Calculations on Sr2TiRuO6 in P4/mcc with WC (remark: doubtful: it includes the strain energy of another functional's geometry) yield an energy per atom referenced to the I4/m atomic arrangement of -7.308 meV per atom.
With r²SCAN, we obtain for orthorhombic IrMoO5 in Amm2 an average volume per atom of 13.1 Å³/atom.
Calculations on hexagonal KCo2Al9 in P6/mmm with optB88-vdW yield an average volume per atom of 17.7 Å³/atom.
With PBE+D3(BJ), we obtain for TaPtS4 in C2/m a formation enthalpy of -0.67 eV per atom.
Calculations on trigonal MgZn2O3 in P3m1 (P3m1 order with 33% unlike pairs) with LAK (remark: doubtful: it includes the strain energy of another functional's geometry) yield a formation enthalpy of -2.18 eV per atom.
With HSE06@PBE, we obtain for AuInI4 in C2/m (at 1 GPa) (remark: doubtful: the step to a band edge, which was taken from another method's bands, may not hold here) a computed minimum vertical band gap of 0.990 eV.
Calculations on monoclinic HfZrS4 in P2/m (+4.5% shear strain between [010] and [100]) with PBE+D3(BJ) yield a strain energy of 1.721 meV per atom and a τ_shear of 0.556 GPa.
Calculations on rock salt LaTe in Fm-3m with WC yield an average DOS within approximately ±0.2 eV of the Fermi level of 0.678 states/eV per atom and a mean Fermi velocity ⟨v_F⟩ of 6.565 10⁵ m/s.
With r2SCAN+D3(BJ), we obtain for monoclinic Mo4S3Se4Te in Cm (-1.6% uniaxial strain along [010]) a longest Se–X distance (X = first-shell neighbor) of 2.536 Å and an average lateral strain of 0.322 %.
Calculations on tetragonal Cu2GaAlS4 in I-4 with MACE-MPA-0+D3(BJ) (machine-learned potential) yield a formation enthalpy of -0.77 eV per atom.
With r2SCAN+D3(BJ), we obtain for Hf2TiS3Se3 in Cm (+1.5% biaxial strain in the (001) plane) a longest Hf–X distance (X = first-shell neighbor) of 2.664 Å and a relative change in the (001) interplanar spacing of -0.721 %.
With MACE-MPA-0 (machine-learned potential), we obtain for rhombohedral Al2O3 in R3m a ΔE relative to R-3c of 93.28 meV per atom.